We ran r²SCAN+rVV10 on the band of the antisymmetric Ru-C stretch of CH2 bonded to C and Ru (mixed with the skeletal bend at C bonded to three C and Ru; torsion of CH3 bonded to C; 2 modes per cell) at the reacting site after the step Ru(dmbd)(CO)3 → Ru(dmbd)(CO)2* + CO* (dmbd = 2,3-dimethylbutadiene) on pristine W(110) slab (cell area 1.1 nm²) (remark: such values missed their lab check in r2SCAN+rVV10; the product may have lower forms) and found that its lower end of the band's harmonic frequency range is 323 1/cm and its harmonic wavenumber of the highest mode in the band is 334 1/cm.

We ran r²SCAN+rVV10 on the band of the rock of CH3 bonded to C (mixed with the C-C stretch of CH3 bonded to C; the higher in wavenumber of 2 such; 4 modes per cell) at the reacting site after the step Hf(NEtMe)4 → Hf(NEtMe)3* + NEtMe* on clean α-quartz SiO2(0001), its surface capped by siloxane (Si-O-Si) bridges (cell area 1.4 nm²) (remark: such values missed their lab check in r2SCAN+rVV10; the product may have lower forms) and found that its lower end of the band's harmonic frequency range is 1067 1/cm and its harmonic wavenumber of the highest mode in the band is 1099 1/cm.